Computed values

Task: estimate the HSE06@PBE result for the (0001) surface plane of InGaO₃ (R3̄, No. 148) (18.8 Å film).
Answer: E_vac − E_CBM 4.23 eV

Q: What does DFT-PBE give for an atomically thin sheet of PtSSe (remark: doubtful)?
A: The E_vac − E_CBM is 4.12 eV.

Q: What does PBEsol+D3(BJ) give for an atomically thin sheet of In₂SeS (P3̄m1, No. 164) (1 layer) (remark: doubtful)?
A: The E_vac − E_CBM is 4.62 eV.

Q: What does DFT-PBEsol give for the (010) surface plane of GaAlN₂ (Cm, No. 8) (4.7 Å film)?
A: The E_vac − E_CBM is 3.88 eV.

Task: estimate the DFT-PBE result for the (11-20) surface of InAlSb2 (R3m) (9.1 Å film).
Answer: E_vac − E_CBM 3.88 eV

Q: What does DFT (LDA) give for the (112̄0) surface plane of MgZnO₂ (P3m1, No. 156) (4.9 Å film)?
A: The E_vac − E_CBM is 3.91 eV.

Q: What does HSE06@PBE give for an atomically thin sheet of ZrSSe (P3m1, No. 156) (3 layers) (remark: doubtful)?
A: The E_vac − E_CBM is 4.87 eV.

Q: What does DFT (LDA) give for an atomically thin sheet of SnPtS₄ (C2/m, No. 12) (2 layers)?
A: The E_vac − E_CBM is 5.12 eV.